Calculated properties

[rev-vdW-DF2] adsorbed CH2 on the iridium (111) surface already bearing 1.9 methylcyclopentadienyl groups per square nanometer, 1.61 nm² cell (remark: an adsorbed state may be short-lived): minimum adsorbate–surface C–Ir distance = 2.08 Å, d_C–H of the adsorbed species = 1.10 Å